Simulation summary

SrBiSbO6 (P-31m), random alloy
functional: r²SCAN
mean nearest-neighbour Bi–O distance: 2.11 Å
mean nearest-neighbour Sb–O distance: 2.00 Å